First-principles data

(111)-oriented L12 PtFe3 surface in Pm-3m, 6.5 Å film by DFT-PBEsol → workfunction 4.93 eV